{"formula": "strontium lanthanum copper oxide SrLaCu2O6", "sg": "#225", "case": "wavelength: 633, thickness: 10", "xc": "r2SCAN, from the optical spectrum", "Drude plasma frequency [eV]": 4.67}
{"formula": "Lu2GeC", "sg": "P63/mmc", "case": "wavelength: 450, thickness: 10", "xc": "r2SCAN+rVV10, from the optical spectrum", "Drude plasma frequency [eV]": 4.73}
{"formula": "cadmium tantalum sulfide CdTaS2", "sg": "#194", "xc": "r2SCAN+rVV10, from the optical spectrum", "Drude plasma frequency [eV]": 4.08}
{"formula": "strontium palladium boride Sr2Pd6B", "sg": "#225", "xc": "r2SCAN, from the optical spectrum", "Drude plasma frequency [eV]": 3.99}
{"formula": "Hf4C2NCl2", "sg": "#164", "xc": "r2SCAN+rVV10, from the optical spectrum", "Drude plasma frequency [eV]": 3.88}
{"formula": "intermetallic LuYPtAg", "sg": "#216", "xc": "r2SCAN, from the optical spectrum", "Drude plasma frequency [eV]": 5.46}
{"formula": "intermetallic LiCu2Al", "sg": "#225", "xc": "r2SCAN, from the optical spectrum", "Drude plasma frequency [eV]": 8.74}
{"formula": "Na11Hg2Cd2", "sg": "C222", "xc": "r2SCAN, from the optical spectrum", "Drude plasma frequency [eV]": 5.18}
{"formula": "calcium dysprosium sulfide CaDyS2", "sg": "#227", "xc": "r2SCAN, from the optical spectrum", "Drude plasma frequency [eV]": 4.52}
{"formula": "yttrium indium telluride YInTe", "sg": "#129", "xc": "r2SCAN+rVV10, from the optical spectrum", "Drude plasma frequency [eV]": 4.91}
{"formula": "intermetallic CuGaAl", "sg": "#129", "xc": "r2SCAN, from the optical spectrum", "Drude plasma frequency [eV]": 7.21}
{"formula": "intermetallic ScRh4Ir", "sg": "#12", "xc": "r2SCAN, from the optical spectrum", "Drude plasma frequency [eV]": 4.08}
{"formula": "yttrium bismuth telluride YBiTe4", "sg": "#129", "xc": "r2SCAN+rVV10, from the optical spectrum", "Drude plasma frequency [eV]": 6.49}
{"formula": "intermetallic BaMgHg2", "sg": "#123", "xc": "r2SCAN+rVV10, from the optical spectrum", "Drude plasma frequency [eV]": 5.56}
{"formula": "gallium thorium nitride GaTh2N2", "sg": "#129", "xc": "r2SCAN+rVV10, from the optical spectrum", "Drude plasma frequency [eV]": 4.79}
{"formula": "Sr2Mg3Hg", "sg": "R-3m", "xc": "r2SCAN, from the optical spectrum", "Drude plasma frequency [eV]": 4.65}